Task: estimate the DFT-r2SCAN result for a (130) slab of Ti$_2$TaC$_3$ (Immm, orthorhombic).
Answer: surface energy σ 1.69 J/m^2

Task: estimate the DFT-r2SCAN result for a (221) slab of TaW$_2$Pd (P4$_2$/mmc, tetragonal).
Answer: surface energy σ 2.87 J/m^2

Task: estimate the DFT-r2SCAN result for a (101) slab of Mg$_4$Ga$_2$N (I4$_1$/amd, tetragonal).
Answer: surface energy σ 1.03 J/m^2

Task: estimate the DFT-r2SCAN result for the (11-20) surface of Mg16TeSe12S3 (P63/mmc).
Answer: surface energy σ 0.75 J/m^2

Task: estimate the DFT-r2SCAN result for a (211) slab of inverse spinel MgGa$_2$O$_4$ (Imma, orthorhombic).
Answer: surface energy σ 1.66 J/m^2

Q: What does r2SCAN+rVV10 give for a (211) slab of rock-salt CrN (Fm$\bar{3}$m, cubic) (remark: may be polar)?
A: The surface energy σ is 3.47 J/m^2.

Q: What does DFT-r2SCAN give for the (001) surface of Al4Sn3Ta3S20 (P1)?
A: The surface energy σ is 0.03 J/m^2.

Task: estimate the r2SCAN+rVV10 result for a (101) slab of ZnIn$_2$SiP$_4$ (I$\bar{4}$2m, tetragonal).
Answer: surface energy σ 1.02 J/m^2

Q: What does DFT-r2SCAN give for a (011) slab of KTlTa$_2$Te$_2$O$_{12}$ (Imm2, orthorhombic)?
A: The surface energy σ is 1.09 J/m^2.

Q: What does r2SCAN+rVV10 give for a (100) slab of InGaAs$_2$ (Pmc2$_1$, orthorhombic)?
A: The surface energy σ is 0.66 J/m^2.

Task: estimate the r2SCAN+rVV10 result for the (0001) surface of Ga2HfS4 (P3m1).
Answer: surface energy σ 0.13 J/m^2

Q: What does r2SCAN+rVV10 give for the (11-1) surface of MgGa2I8 (C2/m)?
A: The surface energy σ is 0.21 J/m^2.

Task: estimate the DFT-r2SCAN result for a (10$\bar{1}$1) slab of Pd$_4$Pb (R$\bar{3}$m, rhombohedral).
Answer: surface energy σ 1.21 J/m^2

Q: What does DFT-r2SCAN give for the triclinic CeGe7O16(011) surface (P1)?
A: The surface energy σ is 0.68 J/m^2.

Q: What does DFT-r2SCAN give for a (01$\bar{1}$5) slab of La$_2$Ir$_5$Ga$_2$ (R$\bar{3}$m, rhombohedral)?
A: The surface energy σ is 1.66 J/m^2.

Q: What does DFT-r2SCAN give for a (100) slab of BeAl$_2$O$_4$ (Fd$\bar{3}$m, cubic)?
A: The surface energy σ is 1.70 J/m^2.

Task: estimate the r2SCAN+rVV10 result for a (102) slab of InAlBi$_2$ (I$\bar{4}$2d, tetragonal).
Answer: surface energy σ 0.50 J/m^2

Q: What does DFT-r2SCAN give for a (11$\bar{2}$) slab of Ta$_2$Co$_2$GeSi (P2$_1$/m, monoclinic) (nonmagnetic calculation)?
A: The surface energy σ is 2.48 J/m^2.

Task: estimate the DFT-r2SCAN result for a (001) slab of Sr$_{19}$SiO$_{20}$ (P2$_1$, monoclinic).
Answer: surface energy σ 0.55 J/m^2

Q: What does DFT-r2SCAN give for the (116) surface of PdSn2 (I41/acd)?
A: The surface energy σ is 0.64 J/m^2.

Q: What does DFT-r2SCAN give for a (210) slab of Zr$_2$Sn (Pnma, orthorhombic)?
A: The surface energy σ is 1.31 J/m^2.

Task: estimate the DFT-r2SCAN result for a (101) slab of ZrTi$_8$O$_6$ (P2/m, monoclinic).
Answer: surface energy σ 1.68 J/m^2

Q: What does DFT-r2SCAN give for a (101) slab of Rb$_4$TiO$_4$ (P$\bar{1}$, triclinic) (remark: perhaps lowered by a distortion)?
A: The surface energy σ is 0.26 J/m^2.

Task: estimate the DFT-r2SCAN result for a (111) slab of TaPt$_5$Al (P4/mmm, tetragonal).
Answer: surface energy σ 2.07 J/m^2